Ag6AuSn in P-6m2 was studied in DFT-r2SCAN, where its mean Bader charge on silver atoms equals 0.01 e, its mean Bader charge on gold atoms equals -0.38 e and its mean Bader charge on tin atoms equals 0.30 e.
As3Ca2CuZn2 in P63/mmc was studied in DFT-r2SCAN, where its mean Bader charge on calcium atoms equals 1.44 e, its mean Bader charge on copper atoms equals -0.13 e, its mean Bader charge on zinc atoms equals 0.56 e and its mean Bader charge on arsenic atoms equals -1.29 e.
Within DFT-r2SCAN, Ag2Au5Sb in Cmmm is found to have a mean Bader atomic volume of silver of 15.8 Å^3, a mean Bader atomic volume of gold of 19.2 Å^3 and a mean Bader atomic volume of antimony of 19.7 Å^3.
Zn2InGa9 in I41/amd was studied in DFT-r2SCAN, where its shortest Zn–Ga bond length equals 2.57 Å and its shortest In–Ga bond length equals 3.36 Å.